PBEsol at r2SCAN's lattice predicts that B on Mg's site next to Sc on Mg's site in MgO [Fm-3m] (charge +1, Cs symmetry) has an average distance between the defect B atom and 3 neighboring O atoms of 1.530 Å.

transition-state theory on r2SCAN+rVV10 predicts that the etch step (*Ge)(*GeH)GeF2 + HF(g) + HF(g) → (*Ge)GeF3 + *GeH2 + HF(g) (HF breaking the Ge-Ge chain bond, with a second HF as the proton's relay; once the site has reacted with 1 HF) on H-terminated Ge(110) (one H per surface Ge atom) (simulation cell of 1.36 nm²) (remark: this method missed its lab check on barriers) has a log10(k/s⁻¹) for barrier crossing from the adsorbed state at 25 °C of -15.8, a log10(k/s⁻¹) for barrier crossing from the adsorbed state at 250 °C of -4.0 and a log10(k/s⁻¹) for barrier crossing from the adsorbed state at 600 °C of 2.3.

GGA-PBEsol gives the Σ59 (553)[1-10] symmetric tilt grain boundary in fcc Cu (0 K tensile test normal to the GB at fixed cross section, bicrystal model with 50 sites, 2.5 Å smallest width and 12 Å GB spacing, plane waves up to 450 eV, elongation relative to the clean bicrystal, tension positive) (remark: not fully relaxed) a normal stress σn (ε = 18.75%) of 12.6 GPa, a normal stress σn (ε = 19.5%) of 12.5 GPa and a normal stress σn (ε = 24%) of 12.5 GPa.

r2SCAN with a full core hole gives an O atom (of a hydroxyl; neighbours Ga at 2.08 Å (which has 5 O), In at 2.23 Å (6 O), In at 2.33 Å (5 O); H at 0.973 Å; 0.97 Å from the defect) at interstitial H (charge +1; as a hydroxyl; nearest metals Ga at 2.5 Å, In at 2.7 Å, Ga at 2.8 Å, Zn at 2.8 Å and In at 2.9 Å) in amorphous In-Ga-Zn oxide (In:Ga:Zn = 2:2:1) (remark: such values missed their lab check; a learned potential made the glass) an oxygen K-edge absorption threshold shift ΔE relative to the same atom in the absence of the defect of 1.80 eV and an O K-edge XAS spectral centroid relative to that of the same atom in the absence of the defect of 0.78 eV.

r²SCAN predicts that a Zn atom (bonded to 4 O; 2.68 Å from the defect) at interstitial H (charge -1; as a hydroxyl; nearest metals Zn at 2.4 Å, Ga at 2.4 Å, Zn at 2.4 Å, Zn at 2.7 Å and Ga at 3.1 Å) in amorphous In-Ga-Zn oxide (In:Ga:Zn = 2:1:3) (remark: not checked against measurements; a learned potential made the glass; it may ionize in a larger cell; metals trap two of the electrons, and in HSE06 such forms are almost never as stable as charge +1; without the cell's charged background, about 0.2 eV higher per unit of positive charge; with the core hole its sign may differ) has an initial-state Zn 1s core-level binding energy shift relative to the Zn average in the defect-free film of -0.31 eV and an initial-state Zn 1s core-level binding energy shift relative to the same atom in the defect-free structure of 0.03 eV.

LAK on r2SCAN geometries predicts that an In atom (bonded to 4 O; 3.84 Å from the defect) at an O vacancy with one H 2.0 Å away (charge -1; as H on metal; the missing O was bonded to 3 In and 1 Zn; the metals nearest to the vacant site are Zn at 1.5 Å, In at 2.0 Å, In at 2.3 Å, In at 2.8 Å and In at 3.0 Å) in amorphous indium zinc oxide with an atomic In:Zn ratio of 1:1 (remark: such values missed their lab check, which had only other elements; a learned potential made the glass; it may ionize in a larger cell; metals trap two of the electrons, and in HSE06 such forms are almost never as stable as charge +1) has a nuclear quadrupole interaction constant C_Q(¹¹⁵In) of 313 MHz.

r2SCAN on HSE06 geometries predicts that a Zn substitutional on Al complexed with a Ge substitutional on Al in alpha-Al2O3 [R-3c] (charge +1, spin 1/2, about C1 symmetry, nucleus: Al with 6 O at 1.85 to 1.95 Å, 1.86 Å from the atom with the most spin) has a quadrupole coupling constant CQ(²⁷Al) of -1.79 MHz and a Voronoi spin population of the atom of -0.003 electrons.

harmonic transition-state theory on r2SCAN+rVV10//rev-vdW-DF2 predicts that HI* → H* + I* on Si-terminated tetragonal MoSi2(112) with 6.5 I/nm² precoverage (in-plane cell area 1.24 nm²) (remark: the same calculation in rev-vdW-DF2 missed its lab check on clean surfaces' barriers; the layer has a lower arrangement that the search missed; the surface itself rearranges) has a log10 of the reactive sticking probability at 300 °C, assuming no blocking by the layer of -2.9.

HSE06 on r2SCAN geometries predicts that a lattice W atom given an initial recoil energy in WS2 (2H stacking, CN = 6 (S), N = 150 atoms, T = 0 K, lattice from r2SCAN+rVV10, recoil tilted ~3° from [-1010], 38° from the vector to a bonded atom, impact parameter b = 1.5 Å for the S 1.9 Å downrange, E_PKA = 32.6 eV, single run) (remark: not checked against measurements; may be off, as a trajectory didn't conserve energy well) has a trajectory's peak potential energy above that of the defect-free crystal of 28.20 eV.

r2SCAN ΔSCF on r2SCAN+rVV10 geometries predicts that an F atom (bonded to N; one of 3 alike) of intact adsorbed NF3 on bare anatase TiO2(101) (coverage 0.86 per nm²) (remark: its lab check passed, but had no case like this; at best metastable, as a reacted form is lower; less sure, as electrons probably drifted into a level that the hole pulls down) has an EB(F 1s) (adsorbate-free surface E_vac = 0, calibrated to one experimental line) of 693.95 eV.

RPBE predicts that the Si vacancy on Si-terminated C11b WSi2(112) (top atoms shifted to the lowest form found in the cut's own cell) (remark: the same calculation in r2SCAN missed its lab check on pure metals' adatoms; may depend on the cell's size; this form of the face wouldn't be stable in equilibrium) has an energy barrier to migration parallel to [11-1] of 0.91 eV and a migration barrier across [11-1] of 0.23 eV.

harmonic transition-state theory on RPBE//rev-vdW-DF2 gives HCOOH(ad) → COOH(ad) + H(ad) on EtCp/Ru(10-15) (EtCp precoverage 1.8 × 10¹⁴ cm⁻²) (in-plane cell area 1.69 nm²) (remark: any barrier to entering the layer is left out; the saddle is mainly another motion than the bond's breaking) a log10 of the reactive sticking probability at 300 °C, assuming no blocking by the layer of -1.6.

r²SCAN gives Cl at a vacancy of Cu near Cu on Al's site in trigonal Al3Cu2 [P-3m1] (substituting one 2d Al atom) an Ω_rel (supercell size: 180 sites) of 12.8 Å3, a minimum interatomic distance between the defect atom and Cu of 2.16 Å and a net atomic charge of the Cl defect atom from Bader analysis of -1.02 e.

HSE06 on r2SCAN geometries predicts that an O atom (bonded to 1 In and 2 Ga; 2.83 Å from the defect) at an O vacancy holding one H (charge +1; as H on metal; the missing O was bonded to 3 In and 1 Ga; nearest metals In at 2.2 Å, In at 2.2 Å, In at 2.2 Å, Ga at 2.3 Å and Ga at 4.0 Å) in amorphous indium gallium oxide with an atomic In:Ga ratio of 2:1 (remark: such values missed their lab check; a learned potential made the glass) has a ¹⁷O QCC (C_Q) of 4.87 MHz.

r2SCAN+rVV10 predicts that a slab model of the orthorhombic Pca21 Hf0.5Zr0.5O2 (111) surface (free-standing, 6 cation layers) (polar axis c, Hf and Zr in alternate planes, with 1 × (OH⁻ added on the positive face and H⁺ added on the negative face), doped with 2 Gd for Hf and 1 O vacancy per 45 Å² cell, dopants in the outermost cation layer at the polarization's positive face) (remark: this method missed its lab check; includes a lasting rearrangement of the host; the doped film is only metastable with the dopants in the middle) has an E_seg relative to the slab center (negative favors segregation) of -1.192 eV per Gd.

r2SCAN on HSE06 geometries predicts that a Si substitutional on Hf complexed with an In substitutional on Hf in monoclinic HfO2 [P21/c] (charge 0, spin 1/2, about C1 symmetry, nucleus: Hf with 7 O at 2.05 to 2.23 Å, 3.1 Å from the atom with the most spin) (remark: a lower, rearranged state exists) has a Voronoi spin population of the atom of -0.004 electrons.

r2SCAN+rVV10 gives the band of the O-H stretch of hydrogen-bonded OH bonded to Si (2 modes per cell) at the reacting site before the step O-H* + O-MoOCl3* → (O)2MoOCl2* + HCl (earlier: MoOCl4 binds at O-H and loses Cl as HCl) on amorphous SiO2 with 4.1 OH/nm² (in-plane cell area of 1.5 nm²) (remark: such values missed their lab check in r2SCAN+rVV10; one small patch, and a learned potential made the glass) an ω_harm (intensity-weighted mean) of 3610 cm⁻¹ and a harmonic band position after H → D exchange of 2633 cm⁻¹.

ωB97X-D3(BJ) predicts that the gas-phase adduct of WO(NH2)F3 with NH3 preceding protonolysis to WO(NH2)2F2 and HF (singlet spin state) has a length of the W–F bond that is cleaved in the reaction of 1.96 Å, a Mayer bond order (MBO) of the W–F bond cleaved during the reaction of 0.80, a length of the H–N bond that is cleaved in the reaction of 1.02 Å, a Mayer bond order (MBO) of the H–N bond cleaved during the reaction of 0.96, a tungsten–nitrogen distance for the bond that the reaction forms of 2.29 Å and a Mayer bond order of the new W–N bond made by the reaction of 0.43.

HSE06 on r2SCAN geometries predicts that the recoil ejection of H from the surface of dimerized Si0.5Ge0.5(100) (2×1) precovered with one H per dimer atom and loaded with an additional 2.4 HF per nm² (H atom 1.66 Å below the topmost atom, with 1 H-Ge bond to the surface, recoil along the outward surface normal, 1.22 nm² cell, 0 K) (remark: not checked against measurements) has a rigid dissociation energy for loss of neutral H (no atoms relaxed) of 3.17 eV.

HSE gives a W substitutional on Sn in rutile SnO2 (charge +1, spin 1/2, about D2h symmetry, nucleus: W with 6 O at 1.95 to 1.99 Å, part of the defect and with the most spin) (remark: sensitive to the k-mesh) a Voronoi spin population of the atom of 0.757 electrons, a local s-channel spin population (PAW-sphere projection) of 0.064 electrons, a Np↑ − Np↓ in the atom's PAW sphere of 0.002 electrons, an atomic d spin population ρd (PAW sphere) of 0.740 electrons and a f-projected spin magnetization within the atom's PAW sphere of 0.001 electrons.

LAK on r2SCAN geometries gives an In atom (neighbours O at 2.11, 2.12, 2.12 and 2.13 Å; H at 2.05 Å; nearest metal In at 3.27 Å; 2.05 Å from the defect) at interstitial H (charge -1; as H on metal; nearest metals In at 2.0 Å, In at 2.1 Å, In at 2.4 Å, In at 2.8 Å and In at 3.3 Å) in amorphous In2O3 (remark: such values missed their lab check, which had only other elements; a learned potential made the glass; usually not the lowest form at this charge) a nuclear quadrupole interaction constant C_Q(¹¹⁵In) of 285 MHz and an EFG tensor asymmetry of 0.28.

harmonic transition-state theory on optB88-vdW//rev-vdW-DF2 gives the reaction CH3CH2I* → C2H5* + I* on Rh(111) precovered with 1.9 acac per nm² (1.57 nm² cell, acac: acetylacetonate) (remark: the same calculation in rev-vdW-DF2 missed its lab check on clean surfaces' barriers; any barrier to entering the layer is left out) a log10 of the reactive sticking probability at 300 °C, assuming no blocking by the layer of 0.0.

r²SCAN gives a Cl interstitial defect in zinc-blende BP [F-43m] (defect charge of +1) an on-site spring constant k_min of chlorine in the most compliant direction of 3.3 eV/Å², an on-site force constant of Cl along the intermediate principal axis of 17.1 eV/Å² and an on-site force constant of Cl along the stiffest direction of 46.3 eV/Å².

r2SCAN+rVV10 gives rock salt AlN with Ga on 16.7% of the cation sites and Lu on 16.7% of the cation sites (stress-free, one quasi-random Al32Ga8Lu8N48 cell) an ECN of N of 5.6 and an average bond length of N of 2.085 Å.

PBEsol on rescaled r2SCAN geometries gives carbon trapped by the nitrogen vacancy in cubic HfN [Fm-3m] (C coordinated by 6 Hf, vacancy formation energy included, C from CH4 releasing H2, removed N referenced to elemental N) (remark: not checked against measurements) a heat of solution without zero-point correction of 2.69 eV and a zero-point-corrected dissolution energy (zero-point term from r²SCAN) of 2.15 eV.

r²SCAN predicts that interstitial Si near the interface of Si4O5N2 on Si(001) (1.2 Å into the Si from interface 1, bonded to 1 N + 1 O + 1 Si at charge +2, bonded to 1 N + 3 Si at charge 0) (remark: one site in one model; shallow levels aren't counted) has an equilibrium charge state at EF = E_VBM of Si of 2 e and a most stable charge state for a Fermi level at the Si conduction-band edge of 0.00 e.

collision-limit rate theory on ωB97M-V//ωB97X-D3(BJ) predicts that gas-phase ligand exchange between HfH2Cl2 and BH3 to form HfH3Cl and BH2Cl (remark: not checked against measurements; no saddle was found, and the real rate may be far lower; the pair may be trapped as a complex) has an upper bound on log₁₀(k∞/k_coll) at 100 °C of -16.2, an upper bound on log₁₀(k∞/k_coll) at 200 °C of -12.7, an upper bound on log₁₀(k∞/k_coll) at 300 °C of -10.4 and an upper bound on log₁₀(k∞/k_coll) at 400 °C of -8.8.

HSE06 ΔSCF on r2SCAN+rVV10 geometries gives an N atom (in a molecule with no bond to the surface; bonded to 2 C and Ta; N-C 1.45 Å, N-Ta 2.04 Å; one of 4 alike) of intact adsorbed Ta(NMe2)5 on β-Si3N4(0001) slab terminated by 6.0 NH2 and 6.0 NH per square nanometer of surface (adsorbed at a surface density of 0.67 × 10¹⁴ per cm²) (remark: not checked against measurements) a N 1s core-level shift vs. N bonded to 2 C and Ta in gas-phase Ta(NMe2)5, averaged over 4 such atoms of -0.83 eV.

LAK on r2SCAN geometries predicts that an O atom (bonded to 4 In; 3.59 Å from the defect) at interstitial H (charge +1; as a hydroxyl; nearest metals In at 2.5 Å, In at 2.6 Å, In at 2.6 Å, In at 2.7 Å and In at 3.2 Å) in amorphous multicomponent oxide with In, Ga and Zn cations in a mole ratio of 10:1:1 (remark: such values missed their lab check; a learned potential made the glass) has a ¹⁷O QCC (C_Q) of 1.78 MHz.

harmonic transition-state theory on optB88-vdW//rev-vdW-DF2 gives Al(CH3)F* → Al(CH3)* + F* on the Al-terminated Ni2Al3(10-11) surface (remark: the same calculation in rev-vdW-DF2 missed its lab check on barriers) a decadic logarithm of the forward rate coefficient in s⁻¹ at 200 °C of 9.6, a decadic logarithm of the forward rate coefficient in s⁻¹ at 300 °C of 10.3, a decadic logarithm of the forward rate coefficient in s⁻¹ at 400 °C of 10.7 and a log10 of the reverse rate constant in s⁻¹ at 300 °C, per site at unit coverages of 7.4.

LAK on r2SCAN geometries gives an O atom (bonded to 2 Ga and 1 Zn; 3.97 Å from the defect) at an O vacancy holding one H (charge -1; as H on metal; the missing O was bonded to 2 Ga and 1 Zn; nearest metals Ga at 1.7 Å, Zn at 2.0 Å, Ga at 2.5 Å, Zn at 3.0 Å and Ga at 3.1 Å) in amorphous gallium zinc oxide with an atomic Ga:Zn ratio of 2:1 (remark: such values missed their lab check; a learned potential made the glass; metals trap two of the electrons) a ¹⁷O QCC (C_Q) of 5.87 MHz.

r²SCAN predicts that cubic SiC [F-43m] (uniaxial deformation normal to the (100) planes, Poisson effect suppressed) has a P-wave modulus M at small strain of 415 GPa.